AlRhH6 in R-3m; r2SCAN meta-GGA; electronic density of states near the Fermi level (within about 0.2 eV): 0.117 states/eV per atom